DFT results

Bi2Sb4Se3Te6 (space group Cm) by r2SCAN+D3(BJ)-ATM -> m_e* 0.10 mₑ